Ga2PSb in R3m, (11-20) surface, 6.2 Å film by r²SCAN+D3(BJ)-ATM => ionization energy 5.1 eV
orthorhombic TiSnSe₄ (110) surface in Imma, no. 74, 5.2 Å film by GGA-PBEsol => ionization energy 5.6 eV
monoclinic TiSn₂S₆ in C2/m, no. 12, atomically thin sheet, 2 layers by PBE+D3(BJ) => ionization energy 6.4 eV
rutile hafnium(IV) oxide (001) surface in P4₂/mnm, no. 136, 4.8 Å film by HSE06@PBE => ionization energy 6.0 eV
magnesium diiodide, neutral Mg_{I} defect in a sheet, 36-atom cell by GGA-PBEsol => ionization energy 3.8 eV
tetragonal YSc₂InN₄ (100) surface in I-4m2, no. 119, 7.0 Å film by GGA-PBE => ionization energy 3.7 eV
orthorhombic digallium tetrachloride (001) surface in Pnna, no. 52, 14.2 Å film by GGA-PBEsol => ionization energy 7.0 eV
monoclinic ordered BiSbSe₁.₅Te₁.₅ in Cm, no. 8, atomically thin sheet, 2 layers by r²SCAN+rVV10 (remark: doubtful) => ionization energy 5.7 eV
SnGe in F-43m, (110) surface, 6.5 Å film, hydrogen-capped by GGA-PBE => ionization energy 4.7 eV
rhombohedral thallium arsenic selenide (11-20) surface in R3m, no. 160, 14.7 Å film by GGA-PBEsol => ionization energy 4.6 eV
orthorhombic HfSnS₄ (110) surface in Imma, no. 74, 10.4 Å film by GGA-PBE => ionization energy 6.2 eV
Na3PSe4 in P-421c, (001) surface, 11.2 Å film by GGA-PBEsol => ionization energy 5.5 eV